{"formula": "cubic BaPbSn2O6", "sg": "Fm-3m", "xc": "PBEsol", "remark": "doubtful: the cell and its end members may not have kept one structure", "excess enthalpy over a mechanical mixture of Pm-3m BaSnO3 and Pm-3m PbSnO3 [meV per atom]": -1.183}